First-principles data

LDA predicts that SrCaSc4O8 [F-43m] (+0.75% biaxial strain in the (110) plane) has a calculated energy gap of 3.5 eV.
GGA-PBEsol predicts that ordered AlP₀.₆Sb₀.₄ [#160] (remark: without LO-TO splitting) has a maximum zone-center phonon frequency (no LO-TO splitting) of 441 cm-1.
HSE predicts that Y₂PTe [#166] has a formation enthalpy of -1.8 eV/atom.
GGA-PBEsol gives Ag₅In [#155] (remark: without LO-TO splitting) a maximum zone-center phonon frequency (no LO-TO splitting) of 171 cm-1.